Q: What does PBEsol on HSE06 geometries give for Cᵢ in β-silicon nitride (defect charge 0, total spin 1, approximate point group Cs)?
A: The combined contribution of all carbon atoms to the net spin magnetisation is 0.14 electrons, the combined contribution of all nitrogen atoms to the net spin magnetisation is 1.64 electrons and the combined contribution of all silicon atoms to the net spin magnetisation is 0.22 electrons.